Calculated properties

formula & functional & remark & theoretical energy gap of the insulator [eV] \\
\hline
Si–amorphous SiZrO4 interface & dielectric-dependent PBE0 & a learned potential made the glass; this method failed its lab check & 7.309 \\